DFT results

With DD-PBE0 on HSE06 geometries, we obtain for a complex of an O vacancy defect and an O vacancy defect in monoclinic zirconium dioxide [P21/c, #14] (charge +1, spin 1/2, on the O site with 4 Zr at a mean 2.21 Å and the O site with 3 Zr at a mean 2.09 Å, about C1 symmetry, nucleus: Zr with 5 O at 2.03 to 2.23 Å, 3.47 Å from the atom with the most spin) (remark: not checked against measurements) a ⁹¹Zr quadrupole coupling constant C_Q of -47.4 MHz.